DFT results

Q: What does ωB97X-D3(BJ) give for the reactant complex of the gas-phase abstraction Rh(Me-amd)(CO)2 + NH2 → Rh(CH3NC(CH2)NCH3)(CO)2 + NH3 (doublet; Me-amd: N,N'-dimethylacetamidinate)?
A: The scissile C–H bond distance is 1.10 Å, the carbon-hydrogen bond order from Mayer analysis for the bond that the reaction breaks is 0.93, the N–H separation for the bond created by the reaction is 2.71 Å and the N–H Mayer BO (bond made in the reaction) is 0.00.

Task: estimate the ωB97X-D3(BJ) result for the abstraction reaction B(CH3)3 + OH → B(CH2)(CH3)2 + H2O in the gas phase.
Answer: length of the first reactant's carbon–hydrogen bond undergoing reaction 1.11 Å, Mayer's bond order for the reacting carbon-hydrogen bond in the first-listed reactant 0.91 and Hirshfeld partial charge on C at the reaction center of the first reactant -0.22 e